LaAlTeO6 [P-31c, #163] | DFT-r2SCAN | elastic constant C11: 282 GPa | elastic constant C12: 119 GPa | elastic constant C13: 93.3 GPa | elastic constant C33: 203 GPa | elastic constant C44: 62.4 GPa | elastic constant C15: 30.1 GPa
HfZrAs2Se2 [Imm2, #44] | DFT-r2SCAN | elastic constant C44: 61.7 GPa | elastic constant C55: 84.6 GPa | elastic constant C66: 56.6 GPa
AlNSBr3 [P2_1/c, #14] | r2SCAN+rVV10 | elastic constant C11: 42.7 GPa | elastic constant C12: 9.7 GPa | elastic constant C13: 7.8 GPa | elastic constant C22: 18.5 GPa | elastic constant C23: 9.6 GPa | elastic constant C33: 16.9 GPa
Sr3MoO6 [P2_1/c, #14] | DFT-r2SCAN | elastic constant C11: 179 GPa | elastic constant C12: 101 GPa | elastic constant C13: 73.2 GPa | elastic constant C22: 190 GPa | elastic constant C23: 65.6 GPa | elastic constant C33: 196 GPa